| Crystal | System | Method | Remark | Energy relative to the wurtzite phase [meV per formula unit] |
|---|---|---|---|---|
| rock-salt ZnO doped with 50 at.% Ca (cation basis) | σ = 0, single SQS configuration, Zn₂₄Ca₂₄O₄₈ | HSE06 on r2SCAN+rVV10 geometries | the same calculation in r2SCAN+rVV10 missed its lab check | 28.2 |